Simulation summary

a-InGaZnO4 (low density, 5.53 g/cc), In atom (bonded to 6 O at 2.16 to 2.32 Å), defect-free, melt-quenched sample 2
functional: r2SCAN meta-GGA
remark: such values missed their lab check, which had only other elements; a learned potential made the glass
indium-115 quadrupolar coupling C_Q: 120 MHz
quadrupolar asymmetry parameter η_Q: 0.61

amorphous In-Ga-Zn-O (In:Ga:Zn = 4:1:1), In atom (bonded to 6 O; 2.60 Å from the defect) at an O vacancy holding one H (charge +1; as H on metal; the missing O was bonded to 4 In; nearest metals In at 2.0 Å, In at 2.3 Å, In at 2.6 Å, In at 2.6 Å and In at 3.5 Å)
functional: r2SCAN meta-GGA
remark: such values missed their lab check, which had only other elements; a learned potential made the glass
indium-115 quadrupolar coupling C_Q: 281 MHz
quadrupolar asymmetry parameter η_Q: 0.43

amorphous In-Ga-Zn-O (In:Ga:Zn = 10:1:1), In atom (bonded to 5 O; to 6 O without the defect; 3.32 Å from the defect) at interstitial H (charge -1; as a hydroxyl; nearest metals In at 2.5 Å, In at 2.8 Å, In at 2.8 Å, Ga at 2.8 Å and Zn at 2.9 Å)
functional: LAK on r2SCAN geometries
remark: such values missed their lab check, which had only other elements; a learned potential made the glass; it may ionize in a larger cell; metals trap two of the electrons, and in HSE06 such forms are almost never as stable as charge +1; includes a lasting rearrangement of the glass
indium-115 quadrupolar coupling C_Q: 170 MHz

amorphous In-Ga-Zn-O (In:Ga:Zn = 2:1:1), In atom (bonded to 6 O; 3.38 Å from the defect) at an O vacancy holding one H (charge +1; as H on metal; the missing O was bonded to 1 In, 1 Ga and 2 Zn; nearest metals In at 1.9 Å, Zn at 2.0 Å, Zn at 2.1 Å, Ga at 2.2 Å and Ga at 3.6 Å)
functional: HSE06 on r2SCAN geometries
remark: such values missed their lab check, which had only other elements; a learned potential made the glass; the sign means little, as η is near 1
indium-115 quadrupolar coupling C_Q: 133 MHz

amorphous In-Ga-Zn-O (In:Ga:Zn = 3:1:1), In atom (bonded to 6 O; 3.24 Å from the defect) at an O vacancy holding one H (charge -1; as H on metal; the missing O was bonded to 3 In; nearest metals In at 1.8 Å, In at 1.9 Å, In at 2.1 Å, Ga at 3.5 Å and In at 3.7 Å)
functional: LAK on r2SCAN geometries
remark: such values missed their lab check, which had only other elements; a learned potential made the glass; it may ionize in a larger cell; metals trap two of the electrons, and in HSE06 such forms are almost never as stable as charge +1
indium-115 quadrupolar coupling C_Q: -164 MHz

amorphous In-Ga-Zn oxide (In:Ga:Zn = 3:1:2), In atom (bonded to 6 O; 3.68 Å from the defect) at an O vacancy (charge +2; the missing O was bonded to 1 In, 2 Ga and 1 Zn; nearest metals Zn at 2.0 Å, In at 2.1 Å, Ga at 2.2 Å, Ga at 2.3 Å and In at 3.7 Å)
functional: r2SCAN meta-GGA
remark: such values missed their lab check, which had only other elements; a learned potential made the glass; includes a lasting rearrangement of the glass
indium-115 quadrupolar coupling C_Q: 195 MHz
quadrupolar asymmetry parameter η_Q: 0.52

amorphous In-Ga-Zn oxide (In:Ga:Zn = 2:1:2), In atom (bonded to 6 O; 2.46 Å from the defect) at interstitial H (charge +1; as a hydroxyl; nearest metals Ga at 2.3 Å, Zn at 2.5 Å, In at 2.5 Å, Ga at 2.6 Å and Zn at 2.9 Å)
functional: r2SCAN meta-GGA
remark: such values missed their lab check, which had only other elements; a learned potential made the glass
indium-115 quadrupolar coupling C_Q: -151 MHz
quadrupolar asymmetry parameter η_Q: 0.64

amorphous In-Ga-Zn oxide (In:Ga:Zn = 2:3:1), In atom (bonded to 5 O and 1 H; to 5 O without the defect; 2.16 Å from the defect) at interstitial H (charge -1; as H on metal; nearest metals Ga at 1.6 Å, In at 2.2 Å, Ga at 3.0 Å, Zn at 3.0 Å and Ga at 3.3 Å)
functional: LAK on r2SCAN geometries
remark: such values missed their lab check, which had only other elements; a learned potential made the glass; usually not the lowest form at this charge; includes a lasting rearrangement of the glass
indium-115 quadrupolar coupling C_Q: 190 MHz

amorphous In-Ga-Zn-O (In:Ga:Zn = 5:1:3), In atom (bonded to 5 O; 3.46 Å from the defect) at interstitial H (charge -1; as H on metal; nearest metals Zn at 1.7 Å, In at 1.9 Å, In at 2.9 Å, Zn at 3.1 Å and In at 3.5 Å)
functional: r2SCAN meta-GGA
remark: such values missed their lab check, which had only other elements; a learned potential made the glass; usually not the lowest form at this charge; includes a lasting rearrangement of the glass
indium-115 quadrupolar coupling C_Q: -194 MHz
quadrupolar asymmetry parameter η_Q: 0.20

amorphous In-Ga-Zn-O (In:Ga:Zn = 5:1:6), In atom (bonded to 6 O; 2.65 Å from the defect) at interstitial H (charge -1; as H on metal; nearest metals Zn at 1.7 Å, Zn at 1.8 Å, In at 2.6 Å, In at 2.9 Å and Ga at 3.0 Å)
functional: HSE06 on r2SCAN geometries
remark: such values missed their lab check, which had only other elements; a learned potential made the glass; usually not the lowest form at this charge
indium-115 quadrupolar coupling C_Q: 284 MHz

amorphous In-Ga mixed oxide with a molar In-to-Ga ratio of 2:1, In atom (bonded to 5 O; to 6 O without the defect; 3.62 Å from the defect) at an O vacancy (charge 0; the missing O was bonded to 1 In and 2 Ga; nearest metals Ga at 2.0 Å, In at 2.1 Å, Ga at 2.3 Å, In at 2.4 Å and In at 3.2 Å)
functional: HSE06 on r2SCAN geometries
remark: such values missed their lab check, which had only other elements; a learned potential made the glass
indium-115 quadrupolar coupling C_Q: 321 MHz

amorphous In-Ga-Zn-O (In:Ga:Zn = 4:2:3), In atom (bonded to 5 O at 2.02 to 2.23 Å), defect-free, melt-quenched sample 5
functional: r2SCAN with semicore states
remark: such values missed their lab check, which had only other elements; a learned potential made the glass
indium-115 quadrupolar coupling C_Q: -250 MHz

amorphous In-Ga-Zn oxide (In:Ga:Zn = 2:1:3), In atom (bonded to 5 O and 1 H; to 6 O without the defect; 2.26 Å from the defect) at an O vacancy holding one H (charge +1; as H on metal; the missing O was bonded to 2 In and 1 Zn; nearest metals Zn at 1.8 Å, In at 2.0 Å, In at 2.3 Å, In at 3.3 Å and Zn at 3.5 Å)
functional: HSE06 on r2SCAN geometries
remark: such values missed their lab check, which had only other elements; a learned potential made the glass
indium-115 quadrupolar coupling C_Q: 327 MHz

amorphous In2O3 (a-In2O3), In atom (with a share of the trapped electrons; neighbours O at 2.07, 2.11 and 2.16 Å; nearest metal In at 2.80 Å; 1.76 Å from the defect) at an O vacancy (charge 0; the missing O was bonded to 4 In; nearest metals In at 1.8 Å, In at 2.0 Å, In at 2.6 Å, In at 3.0 Å and In at 3.7 Å)
functional: r2SCAN meta-GGA
remark: such values missed their lab check, which had only other elements; a learned potential made the glass; it may ionize in a larger cell
indium-115 quadrupolar coupling C_Q: 233 MHz
quadrupolar asymmetry parameter η_Q: 0.59

amorphous In-Ga-Zn oxide (In:Ga:Zn = 2:2:1), In atom (bonded to 5 O at 2.03 to 2.19 Å), defect-free, quenched sample 5
functional: r2SCAN with semicore states
remark: such values missed their lab check, which had only other elements; a learned potential made the glass
indium-115 quadrupolar coupling C_Q: -246 MHz

amorphous In-Ga mixed oxide with a molar In-to-Ga ratio of 1:1, In atom (bonded to 6 O; 2.73 Å from the defect) at interstitial H (charge -1; as a hydroxyl; nearest metals Ga at 2.6 Å, In at 2.6 Å, In at 2.6 Å, In at 2.7 Å and In at 3.2 Å)
functional: LAK on r2SCAN geometries
remark: such values missed their lab check, which had only other elements; a learned potential made the glass; it may ionize in a larger cell; metals trap two of the electrons, and in HSE06 such forms are almost never as stable as charge +1
indium-115 quadrupolar coupling C_Q: -97 MHz

amorphous In-Zn mixed oxide with a molar In-to-Zn ratio of 1:5, In atom (bonded to 5 O at 2.08 to 2.30 Å), defect-free, melt-quenched sample 1
functional: r2SCAN with semicore states
remark: such values missed their lab check, which had only other elements; a learned potential made the glass
indium-115 quadrupolar coupling C_Q: 117 MHz

amorphous In-Zn oxide (In:Zn = 5:1), In atom (bonded to 5 O; 2.29 Å from the defect) at an O vacancy (charge +2; the missing O was bonded to 4 In; nearest metals In at 2.3 Å, In at 2.5 Å, In at 2.6 Å, In at 2.7 Å and Zn at 3.2 Å)
functional: LAK on r2SCAN geometries
remark: such values missed their lab check, which had only other elements; a learned potential made the glass
indium-115 quadrupolar coupling C_Q: 307 MHz

amorphous In-Ga-Zn-O (In:Ga:Zn = 1:1:2), In atom (bonded to 6 O; 2.46 Å from the defect) at interstitial H (charge +1; as a hydroxyl; nearest metals In at 2.5 Å, Zn at 2.5 Å, Zn at 2.5 Å, Ga at 2.9 Å and In at 3.2 Å)
functional: HSE06 on r2SCAN geometries
remark: such values missed their lab check, which had only other elements; a learned potential made the glass
indium-115 quadrupolar coupling C_Q: 271 MHz

amorphous In-Ga oxide (In:Ga = 1:5), In atom (bonded to 6 O; 2.57 Å from the defect) at interstitial H (charge +1; as a hydroxyl; nearest metals In at 2.4 Å, Ga at 2.5 Å, In at 2.6 Å, Ga at 3.0 Å and Ga at 3.4 Å)
functional: HSE06 on r2SCAN geometries
remark: such values missed their lab check, which had only other elements; a learned potential made the glass
indium-115 quadrupolar coupling C_Q: 168 MHz

amorphous In-Ga mixed oxide with a molar In-to-Ga ratio of 3:1, In atom (bonded to 5 O; 3.86 Å from the defect) at an O vacancy (charge +2; the missing O was bonded to 4 In; nearest metals In at 2.4 Å, In at 2.5 Å, In at 2.6 Å, In at 3.1 Å and In at 3.2 Å)
functional: LAK on r2SCAN geometries
remark: such values missed their lab check, which had only other elements; a learned potential made the glass; includes a lasting rearrangement of the glass
indium-115 quadrupolar coupling C_Q: 255 MHz